First-principles data

a-InGaZnO4 obtained at a quenching rate of 3 K ps⁻¹, Zn atom (neighbours O at 1.89, 1.94, 2.11 and 2.13 Å; nearest metal Ga at 2.73 Å; 3.78 Å from the defect) at an O vacancy (charge +2; the missing O was bonded to 2 Ga and 1 Zn; nearest metals Ga at 1.9 Å, Zn at 1.9 Å, Ga at 2.0 Å, Zn at 3.2 Å and Zn at 3.3 Å) by LAK on r²SCAN geometries (remark: such values missed their lab check; a learned potential made the glass) -> C_Q(⁶⁷Zn) -27.2 MHz, asymmetry parameter of the nuclear quadrupole interaction 0.80
amorphous In-Zn-O with In:Zn = 1:3, Zn atom (bonded to 4 O; 3.04 Å from the defect) at an O vacancy (charge 0; the missing O was bonded to 1 In and 3 Zn; nearest metals Zn at 1.7 Å, In at 1.9 Å, Zn at 1.9 Å, Zn at 2.2 Å and Zn at 3.0 Å) by DFT (r2SCAN) (remark: such values missed their lab check; a learned potential made the glass; it may ionize in a larger cell; the sign means little, as η is near 1) -> C_Q(⁶⁷Zn) -17.7 MHz, asymmetry parameter of the nuclear quadrupole interaction 0.95
amorphous mixed oxide of indium, gallium and zinc in the atomic proportions 2:1:3, Zn atom (bonded to 4 O; 2.92 Å from the defect) at an O vacancy holding two H (charge +2; as one H on metal and a hydroxyl; the missing O was bonded to 1 In and 3 Zn; nearest metals Zn at 1.7 Å, Zn at 2.2 Å, Zn at 2.2 Å, In at 2.5 Å and Zn at 3.0 Å) by HSE06 on r²SCAN geometries (remark: such values missed their lab check; a learned potential made the glass) -> C_Q(⁶⁷Zn) -18.4 MHz
amorphous In-Zn-O with In:Zn = 1:1, Zn atom (bonded to 4 O at 1.94 to 2.08 Å), defect-free, quenched sample 2 by LAK on r²SCAN geometries (remark: such values missed their lab check; a learned potential made the glass) -> C_Q(⁶⁷Zn) 22.2 MHz
amorphous mixed oxide of indium, gallium and zinc in the atomic proportions 1:1:4, Zn atom (bonded to 4 O; 2.62 Å from the defect) at interstitial H (charge -1; as H on metal; nearest metals In at 1.8 Å, Ga at 2.4 Å, Zn at 2.6 Å, Zn at 2.7 Å and Ga at 3.3 Å) by DFT (r2SCAN) (remark: such values missed their lab check; a learned potential made the glass; usually not the lowest form at this charge) -> C_Q(⁶⁷Zn) 17.1 MHz, asymmetry parameter of the nuclear quadrupole interaction 0.29
amorphous mixed oxide of indium, gallium and zinc in the atomic proportions 1:2:1, Zn atom (neighbours O at 1.91, 1.94, 2.06 and 2.10 Å; nearest metal Zn at 2.77 Å; 3.77 Å from the defect) at interstitial H (charge +1; as a hydroxyl; nearest metals Ga at 2.5 Å, Ga at 2.5 Å, In at 2.6 Å, Ga at 2.9 Å and Ga at 3.3 Å) by LAK on r²SCAN geometries (remark: such values missed their lab check; a learned potential made the glass) -> C_Q(⁶⁷Zn) -30.5 MHz, asymmetry parameter of the nuclear quadrupole interaction 0.70
amorphous mixed oxide of indium, gallium and zinc in the atomic proportions 1:1:2, Zn atom (bonded to 5 O; 3.16 Å from the defect) at interstitial H (charge -1; as H on metal; nearest metals In at 1.8 Å, In at 1.9 Å, Zn at 2.2 Å, Zn at 2.9 Å and Zn at 3.2 Å) by LAK on r²SCAN geometries (remark: such values missed their lab check; a learned potential made the glass; usually not the lowest form at this charge; includes a lasting rearrangement of the glass) -> C_Q(⁶⁷Zn) -6.6 MHz
amorphous In-Ga-Zn oxide (In:Ga:Zn = 1:3:6), Zn atom (bonded to 4 O; to 5 O without the defect; 3.91 Å from the defect) at interstitial H (charge -1; as a hydroxyl; nearest metals Zn at 2.4 Å, Zn at 2.4 Å, In at 2.6 Å, Zn at 2.7 Å and Zn at 2.7 Å) by LAK on r²SCAN geometries (remark: such values missed their lab check; a learned potential made the glass; metals trap two of the electrons, and in HSE06 such forms are almost never as stable as charge +1) -> C_Q(⁶⁷Zn) 18.5 MHz
amorphous mixed oxide of indium, gallium and zinc in the atomic proportions 4:2:3, Zn atom (bonded to 4 O at 1.91 to 2.06 Å), defect-free, quenched sample 3 by HSE06 on r²SCAN geometries (remark: such values missed their lab check; a learned potential made the glass) -> C_Q(⁶⁷Zn) -18.3 MHz
amorphous mixed oxide of indium, gallium and zinc in the atomic proportions 3:1:2, Zn atom (bonded to 4 O; 2.81 Å from the defect) at interstitial H (charge -1; as a hydroxyl; nearest metals Ga at 2.5 Å, In at 2.8 Å, Zn at 2.8 Å, Zn at 3.2 Å and Ga at 3.3 Å) by DFT (r2SCAN) (remark: such values missed their lab check; a learned potential made the glass; it may ionize in a larger cell; metals trap two of the electrons, and in HSE06 such forms are almost never as stable as charge +1; the sign means little, as η is near 1) -> C_Q(⁶⁷Zn) -23.3 MHz, asymmetry parameter of the nuclear quadrupole interaction 0.91
amorphous In-Ga-Zn oxide (In:Ga:Zn = 2:1:1), Zn atom (bonded to 4 O at 1.94 to 2.09 Å), defect-free, quenched sample 5 by r²SCAN with semicore states (remark: such values missed their lab check; a learned potential made the glass) -> C_Q(⁶⁷Zn) 21.5 MHz
amorphous Ga-Zn-O with Ga:Zn = 1:2, Zn atom (bonded to 4 O; 3.08 Å from the defect) at interstitial H (charge +1; as a hydroxyl; nearest metals Ga at 2.4 Å, Zn at 2.5 Å, Zn at 2.6 Å, Ga at 2.8 Å and Zn at 3.1 Å) by HSE06 on r²SCAN geometries (remark: such values missed their lab check; a learned potential made the glass) -> C_Q(⁶⁷Zn) -19.1 MHz
amorphous In-Zn oxide (In:Zn = 2:1), Zn atom (bonded to 5 O; 3.97 Å from the defect) at an O vacancy (charge 0; the missing O was bonded to 3 In; nearest metals In at 1.6 Å, In at 2.0 Å, In at 2.3 Å, In at 3.6 Å and In at 3.6 Å) by HSE06 on r²SCAN geometries (remark: such values missed their lab check; a learned potential made the glass; it may ionize in a larger cell) -> C_Q(⁶⁷Zn) 11.0 MHz
amorphous mixed oxide of indium, gallium and zinc in the atomic proportions 2:1:2, Zn atom (with a share of the trapped electrons; neighbours O at 1.92, 1.97 and 2.08 Å; nearest metal Zn at 2.41 Å; 2.92 Å from the defect) at an O vacancy holding one H (charge -1; as H on metal; the missing O was bonded to 2 In and 2 Zn; nearest metals In at 2.2 Å, In at 2.2 Å, Zn at 2.5 Å, Zn at 2.9 Å and Zn at 3.0 Å) by HSE06 on r²SCAN geometries (remark: such values missed their lab check; a learned potential made the glass; it may ionize in a larger cell; metals trap two of the electrons, and in HSE06 such forms are almost never as stable as charge +1; includes a lasting rearrangement of the glass) -> C_Q(⁶⁷Zn) -24.3 MHz, asymmetry parameter of the nuclear quadrupole interaction 0.40
amorphous mixed oxide of indium, gallium and zinc in the atomic proportions 4:1:1, Zn atom (bonded to 4 O; 3.07 Å from the defect) at an O vacancy holding one H (charge -1; as H on metal; the missing O was bonded to 3 In and 1 Zn; nearest metals Ga at 1.7 Å, In at 1.7 Å, In at 2.5 Å, In at 2.9 Å and Zn at 3.2 Å) by DFT (r2SCAN) (remark: such values missed their lab check; a learned potential made the glass; metals trap two of the electrons, and in HSE06 such forms are almost never as stable as charge +1) -> C_Q(⁶⁷Zn) -13.6 MHz, asymmetry parameter of the nuclear quadrupole interaction 0.58
amorphous mixed oxide of indium, gallium and zinc in the atomic proportions 5:1:6, Zn atom (bonded to 4 O; 2.75 Å from the defect) at interstitial H (charge -1; as H on metal; nearest metals Zn at 1.7 Å, Zn at 1.8 Å, Zn at 2.7 Å, Zn at 3.1 Å and Zn at 3.2 Å) by LAK on r²SCAN geometries (remark: such values missed their lab check; a learned potential made the glass; usually not the lowest form at this charge) -> C_Q(⁶⁷Zn) 13.3 MHz
amorphous In-Ga-Zn oxide (In:Ga:Zn = 1:3:2), Zn atom (bonded to 4 O; to 5 O without the defect; 2.26 Å from the defect) at an O vacancy holding one H (charge +1; as H on metal; the missing O was bonded to 1 Ga and 3 Zn; nearest metals Ga at 1.7 Å, Zn at 2.1 Å, Zn at 2.1 Å, Zn at 2.3 Å and Ga at 3.0 Å) by HSE06 on r²SCAN geometries (remark: such values missed their lab check; a learned potential made the glass) -> C_Q(⁶⁷Zn) -37.4 MHz